Computed values

r2SCAN meta-GGA gives NiPtMn4 [Cmmm, #65] (remark: doubtful: it relaxed to a cell whose proportions differ from the given one's by over 8%) a density of states within about 0.2 eV of the Fermi level of 0.658 states/eV per atom, a spin polarisation near the Fermi level of -54.77 %, a shear modulus (Hill average) of 53.89 GPa, a Young's modulus (Hill average) of 135.1 GPa, a largest spin moment on one atom of 4.042 μB and a Poisson's ratio (Hill average) of 0.253.